r2SCAN+rVV10 run on a shorted capacitor of tetragonal (P4mm) BaTiO3 (001) between Al(001) electrodes, 17 cation planes thick, ending in BaO, fcc Al strained to fit the film, started as one domain, polarity named as it started, planes counted from the interface that the polarization points away from (remark: not checked against measurements; the film split into two opposed domains, so its polarization and field are only means; an electrode reconstructed) finished: out-of-plane component of the cation–anion relative polar displacement for cation layer 1 = 0.52 Å, out-of-plane component of the cation–anion relative polar displacement for cation layer 2 = 0.19 Å, out-of-plane component of the cation–anion relative polar displacement for cation layer 3 = 0.16 Å, out-of-plane component of the cation–anion relative polar displacement for cation layer 4 = 0.16 Å, out-of-plane component of the cation–anion relative polar displacement for cation layer 5 = 0.12 Å, out-of-plane component of the cation–anion relative polar displacement for cation layer 6 = 0.13 Å
r2SCAN+rVV10 run on otherwise bare Si(001)-2×1 surface with rebonded SB-type steps, reaction PH2* → PH* + H* (decomposition of an adsorbed fragment; the group's H moves to a surface Si atom that is three or more bonds from its site, and its P atom bonds to a surface Si atom that is bonded to its site) at two neighbouring rebonded atoms at a step's foot (Si-PH2 and Si-H), 4.73 nm² cell (remark: not checked against measurements; a bare dimer is flat rather than buckled in some state; its electronic state is in doubt; the steps were kept buckled, though a level form with spins is lower in some methods) finished: best-site reaction energy to the product, among the sites sampled = -1.08 eV
HSE06 run on gallium dangling bond bonded to three N with Ge substituted for the gallium atom, near the interface of SiO2 on the polar faces of Al0.25Ga0.75N, 0.6 Å into the Al0.25Ga0.75N from interface 1, the metal face, (0001), of Al0.25Ga0.75N against SiO2 (remark: one site in one model; this method missed its lab check) finished: isotropic hyperfine coupling constant A_iso of the 73Ge nucleus with the most spin density, charge state +1 = -476.6 MHz
binary-encounter-Bethe (BEB) theory on Hartree-Fock orbitals with an ωB97M-V threshold run on gaseous MoCp2Cl, name: chlorobis(cyclopentadienyl)molybdenum (remark: not checked against measurements; its ionization threshold is unsure) finished: total electron impact ionisation cross-section at 8 eV = 0.282 Å²
LAK on r2SCAN geometries run on amorphous In-Ga oxide (In:Ga = 1:2), In atom (with a share of the trapped electrons; neighbours O at 2.12, 2.14 and 2.16 Å; nearest metal Ga at 2.74 Å; 1.78 Å from the defect) at an O vacancy (charge 0; the missing O was bonded to 2 In and 1 Ga; nearest metals In at 1.8 Å, Ga at 1.8 Å, In at 2.5 Å, Ga at 3.6 Å and Ga at 3.6 Å) (remark: such values missed their lab check, which had only other elements; a learned potential made the glass) finished: indium-115 quadrupolar coupling C_Q = -274 MHz, asymmetry parameter of the nuclear quadrupole interaction = 0.51
LC-ωPBE-D3(BJ)/SMD//B3LYP-D4 run on Ta–O bond-breaking reaction in the etching of Ta2O5 by aqueous HF2⁻ with NH4⁺, modeled by the TaO(OH)2-OTaO(OH)2 cluster, 3 further explicit waters, etchant at 1 mol/L, its parts already together, a path on which the metal first binds the new group (remark: this method missed its lab check; the change with temperature is unreliable; rough, as its top isn't a saddle; the metal has fewer neighbors than in many solids, so may react far more easily than its film; the metal may hold too few waters; ωB97M-V's barriers on metals are below measured ones; forms with a further bridge, which can be much lower, were left out) finished: log₁₀(k_TST/s⁻¹) per bond (80 °C, [preassociated etchant] = 1 M) = 3.7
r2SCAN+rVV10 run on Ge(111), with one H on each top Ge atom, etch step (*Ge)GeF3 + F2(g) → *GeF + GeF4(g) (F2 breaking the last Ge-Ge back bond; once the site has reacted with 2 HF), 1.25 nm² cell (remark: may include the relief of strain in an etched pit) finished: Δμ⊥ per cell (outward positive, post-step minus pre-step surface, any gas product gone) = 0.42 e Å
DD-PBE0 on HSE06 geometries run on monoclinic ZrO2 (P21/c, #14), Hf dopant on a Zr site neighboring a Ge dopant on a Zr site (Hf_Zr–Ge_Zr), charge -1, spin 1/2, about C1 symmetry, nucleus: Zr with 7 O at 2.04 to 2.28 Å, 3.65 Å from the atom with the most spin (remark: this charge is never the stable one; the isotropic part is numerically unsure by about 3 MHz; the isotropic part lacks core polarization) finished: isotropic component of the ⁹¹Zr hyperfine tensor = -7.17 MHz
binary-encounter-Bethe (BEB) theory on G0W0 levels//ωB97X-D3(BJ) run on gaseous Te(SiMe3), name: (trimethylsilyl)tellurium (remark: not checked against measurements) finished: total electron impact ionisation cross-section at 50 eV = 18.9 Å², total electron impact ionisation cross-section at 70 eV = 19.0 Å², total electron impact ionisation cross-section at 100 eV = 17.7 Å², total electron impact ionisation cross-section at 200 eV = 13.2 Å², total electron impact ionisation cross-section at 500 eV = 7.40 Å², total electron impact ionisation cross-section at 1000 eV = 4.40 Å²
r2SCAN run on substitutional Be on the Zr site in amorphous ZrB2, mean over sites (remark: a learned potential made the glass) finished: magnetic moment per Be atom = 0 Bohr magnetons, shortest interatomic distance from Be = 1.95 Å
r2SCAN+rVV10 run on Y-substituted m-phase HfO2 (P21/c) with an Y cation fraction of 6.25% and a compensating O-vacancy fraction of 1.56%, clamped to the polar phase's (001) plane at +1% biaxial strain, in its own lowest orientation, one quasi-random Hf30Y2O63 cell (remark: not checked against measurements) finished: energy relative to the polar orthorhombic Pca2_1 film = -31.9 meV per formula unit
r2SCAN on r2SCAN+rVV10 geometries run on clean Ni(111), O atom (in CO; bonded to C) of reacted Mo(CO)6 (split into C5MoO5 (on Ni) and CO (on Ni)), coverage 1.20 per nm² (remark: other products may be lower) finished: ground-state partial charge on O from Bader analysis = -1.07 e, net Bader charge of the core-ionized oxygen atom, core-hole charge included = -0.71 e, extra electrons in the adsorbate's Bader volumes with the core hole relative to the ground state (overestimate of charge transfer) = 0.96
HSE06-D3(BJ)//r2SCAN+rVV10 with a ωB97M-V cluster correction run on α-cristobalite SiO2(101) with 4.9 single silanols per nm², reaction O-H* + Ti(OEt)4 → O-Ti(OEt)3* + EtOH (first ligand exchange), 1.63 nm² cell (remark: not checked against measurements) finished: adsorption energy E_ads of the reactant (negative = exothermic) = -1.50 eV, ΔE_rxn (separated reactants → separated products) = -1.09 eV, relative energy of the adsorbed product state before desorption (separated reactants = 0) = -1.80 eV, energy of desorption of the volatile reaction product = 0.72 eV
r2SCAN run on amorphous In-Ga-Zn-O (In:Ga:Zn = 3:2:1), In atom (bonded to 6 O; 3.28 Å from the defect) at an O vacancy holding two H (charge +2; as one H on metal and a hydroxyl; the missing O was bonded to 2 In and 2 Ga; nearest metals Ga at 1.7 Å, In at 2.3 Å, In at 2.4 Å, Ga at 2.6 Å and In at 3.5 Å) (remark: such values missed their lab check, which had only other elements; a learned potential made the glass) finished: indium-115 quadrupolar coupling C_Q = 216 MHz, asymmetry parameter of the nuclear quadrupole interaction = 0.19
harmonic transition-state theory on rev-vdW-DF2 run on Ru(CO)5* → Ru(CO)4* + CO* on RuAl(100) with Al termination and a CH3CH(CH2)CH3 precoverage of 3.1 per nm², 1.61 nm² cell (remark: this method missed its lab check on clean surfaces' barriers; may be too fast, as any rise to the separated fragments isn't counted) finished: log₁₀ of the forward rate constant kf (s⁻¹) at 200 °C = 4.1, log₁₀ of the forward rate constant kf (s⁻¹) at 300 °C = 5.8, log₁₀ of the forward rate constant kf (s⁻¹) at 400 °C = 6.9, log10 of the reactive sticking probability at 300 °C, assuming no blocking by the layer = -0.2
LDA on PBEsol geometries run on cubic Rh (Fm-3m, #225), randomly placed Hf atoms on Rh sites, 12.0 per 100 lattice sites finished: density of states at the Fermi level = 1.1 states/(eV atom)
r2SCAN run on amorphous In-Ga-Zn-O (In:Ga:Zn = 10:1:1), O atom (bonded to 2 In, 1 Ga and 1 Zn; 3.03 Å from the defect) at an O vacancy holding one H (charge -1; as H on metal; the missing O was bonded to 3 In and 1 Ga; nearest metals In at 1.8 Å, Ga at 1.9 Å, In at 2.4 Å, In at 2.8 Å and In at 3.4 Å) (remark: such values missed their lab check; a learned potential made the glass; it may ionize in a larger cell; metals trap two of the electrons, and in HSE06 such forms are almost never as stable as charge +1) finished: ¹⁷O quadrupolar coupling constant C_Q = 3.17 MHz, asymmetry parameter of the nuclear quadrupole interaction = 0.68
r2SCAN run on amorphous indium-zinc oxide (1:3 In:Zn), In atom (bonded to 5 O; to 6 O without the defect; 3.61 Å from the defect) at an O vacancy with one H 3.5 Å away (charge -1; as H on metal; the missing O was bonded to 1 In and 3 Zn; the metals nearest to the vacant site are Zn at 1.5 Å, Zn at 2.0 Å, Zn at 2.1 Å, In at 2.1 Å and In at 3.5 Å) (remark: such values missed their lab check, which had only other elements; a learned potential made the glass; it may ionize in a larger cell; metals trap two of the electrons, and in HSE06 such forms are almost never as stable as charge +1) finished: indium-115 quadrupolar coupling C_Q = 285 MHz, asymmetry parameter of the nuclear quadrupole interaction = 0.41
r2SCAN+rVV10//rev-vdW-DF2 run on reaction Ni(Me-amd)2* → Ni(Me-amd)* + Me-amd* on Al/Ni-terminated NiAl(110) precovered with 11.0 H per nm², 1.64 nm² cell, Me-amd: N,N'-dimethylacetamidinate (remark: the same calculation in rev-vdW-DF2 missed its lab check on clean surfaces' barriers; the barrier may be far too high, as the path may not begin at the reactant's lowest pose) finished: activation energy from the adsorbed reactant = 1.22 eV, transition-state energy referenced to the vapour-phase reactant = -2.20 eV
r2SCAN+rVV10 run on initially bare GaAs(110), after adsorbing 17.7 Br per nm², 1.35 nm² cell (remark: a lower structure may exist; a rebuilt layer, which a real surface needn't reach; from a provisional projection) finished: mean Ga–As back-bond ICOHP on the unmodified surface (bonds that stay intact, surface Ga later lifted and bonded to 2 added Br) = -4.64 eV, average ICOHP of the intact Ga–As back bonds after modification for a lifted surface Ga atom bonded to 2 added Br = -5.28 eV
r2SCAN+rVV10//rev-vdW-DF2 run on the reaction Co(EtCp)2* + H* → Co(EtCp)* + EtCpH* on Co/Si-terminated CoSi2(110), EtCpH: 1-ethylcyclopentadiene (remark: this method puts whole depositions too far uphill) finished: energy change of the surface reaction, each species adsorbed on its own = -2.09 eV
r2SCAN+rVV10 run on P21/c monoclinic Hf0.5Zr0.5O2 with 6.25% Al and 3.12% Ti cation-site substitution and 1.56% compensating O-site vacancies, stress-free, one quasi-random Zr15Hf14Al2TiO63 cell finished: density = 7.516 g/cm³, effective IR-active phonon frequency = 341 cm-1
r2SCAN run on hexagonal TiB2 (P6/mmm, #191), AlB2-type structure, in tension along [0001], other stresses relaxed (remark: past the first instability in r2SCAN) finished: E_strain at tensile strain ε = 27.5% = 574.9 meV atom⁻¹, E_strain at tensile strain ε = 30% = 655.0 meV atom⁻¹, E_strain at tensile strain ε = 32.5% = 736.0 meV atom⁻¹, E_strain at tensile strain ε = 35% = 816.9 meV atom⁻¹, E_strain at tensile strain ε = 37.5% = 896.9 meV atom⁻¹, E_strain at tensile strain ε = 40% = 975.3 meV atom⁻¹
r2SCAN run on Mg3Pt (P63cm), r2SCAN structure finished: (ρ₀λ)_a, constant mean free path = 14.7 ×10⁻¹⁶ Ω m², resistivity–mean free path product for transport along c, constant-λ approximation = 13.4 ×10⁻¹⁶ Ω m², ρ·λ (constant-MFP model, with ρ taken as 3/Tr σ) = 14.2 ×10⁻¹⁶ Ω m²
optB86b-vdW run on monolayer GaSe on a polar monolayer of α-In2Se3-type Al2Se3, 1×1 on 1×1 cells, the polar layer strained to fit, the polar layer's dipole towards GaSe, which lies on its fourfold side (remark: not checked against measurements) finished: energy of the GaSe conduction band minimum minus that of the polar layer = -0.781 eV, ECB of GaSe on the vacuum scale (zero in the vacuum beneath the polar layer) = -5.673 eV
HSE06 (relaxed in HSE06) run on substitutional chlorine impurity (Cl_O) in an amorphous oxide of In and Ga in the atomic ratio 2:1 (remark: a learned potential made the glass; not checked against measurements; only 4 of 8 sites gave a value; the sites that gave a value needn't be typical; some of the neutral vacancies are shallow in r2SCAN, and may ionise in a larger cell) finished: standard deviation over sites of the Fermi level, counted upwards from the conduction band minimum, at which the ion takes two electrons and parts into a neutral O vacancy and a distant ion (charge +1) = 0.34 eV
r2SCAN molecular dynamics run on hydroxylated monoclinic HfO2(-111), with 2.3 terminal OH, 2.3 bridging OH and 2.3 H2O per nm², one impact of a neutral 50 eV Ar atom, incident along the normal, on a line that passes 1.16 Å from H 0.2 Å above the top and 1.18 Å from O 0.3 Å below the top, slab at 0 K (remark: the total energy wasn't well conserved; one trajectory, not a mean) finished: highest recoil energy among the slab's oxygen atoms = 9.52 eV, highest recoil energy among the slab's hafnium atoms = 6.90 eV, highest recoil energy among the slab's hydrogen atoms = 1.33 eV
ωB97M-V/SMD//B3LYP-D4 run on aqueous scission of the titanium–oxygen bond in Ti(OH)3-OTi(OH)3 (a molecular model for TiO2) by HF in the presence of H3O⁺, 3 further explicit waters, etchant at 1 mol/L, its parts already together, a path on which the metal first binds the new group (remark: this method missed its lab check; rough, as its top isn't a saddle; the metal has fewer neighbors than in many solids, so may react far more easily than its film; the metal may hold too few waters; ωB97M-V's barriers on metals are below measured ones; forms with a further bridge, which can be much lower, were left out) finished: log₁₀(k_TST/s⁻¹) per bond (25 °C, [preassociated etchant] = 1 M) = 3.1
G0W0@ωB97X-D3(BJ)//ωB97X-D3(BJ) run on gaseous ZrCp(NMe2)2, name: (cyclopentadienyl)bis(dimethylamido)zirconium (remark: not checked against measurements) finished: EB of occupied level 7 (numbered from the HOMO, degenerate levels grouped) = 10.9 eV, EB of occupied level 8 (numbered from the HOMO, degenerate levels grouped) = 12.6 eV, EB of occupied level 9 (numbered from the HOMO, degenerate levels grouped) = 13.0 eV, EB of occupied level 10 (numbered from the HOMO, degenerate levels grouped) = 13.3 eV, EB of occupied level 11 (numbered from the HOMO, degenerate levels grouped) = 13.5 eV, EB of occupied level 12 (numbered from the HOMO, degenerate levels grouped) = 14.7 eV
ωB97M-V/C-PCM//B3LYP-D4 run on the aqueous cleavage of the Al-O bond of [Al(OH)3-OSi(OH)3]⁻ (a cluster model of a silicate of Al) by HF2⁻, 3 further explicit waters, etchant at 1 mol/L, a path on which the metal first binds the new group (remark: this method missed its lab check; continuum solvation is poor at so high a charge; includes the metal's uptake of water; the metal may hold too few waters; forms with a further bridge, which can be much lower, were left out) finished: Gibbs energy ΔG of the post-reactive complex relative to the reactants at infinite separation (25 °C) = -11.8 kJ/mol
r2SCAN ΔSCF on r2SCAN+rVV10 geometries run on AlN(0001), with three F for every four top Al atoms, surface F atom (bonded to Al, and to W of the adsorbate; level with the adsorbate-free surface's top heavy atom) beside intact adsorbed WF6, coverage 1.00 per nm² (remark: its lab check passed, but had no case like this; the slab has an unscreened polarization field; the slab's own field lowers the top's lines by roughly 0.55 eV against the substrate's; a bond of the surface opens) finished: BE(F 1s) relative to E_vac of the surface prior to adsorption (single-line experimental calibration) = 693.46 eV
HSE06 on r2SCAN geometries run on an extra Y atom in hydrogenated amorphous silicon carbide (SiC:H) with 42% H, Fermi level at mid-gap (remark: not checked against measurements; the glass is a bond-switching model) finished: lowest-energy charge state = 1 e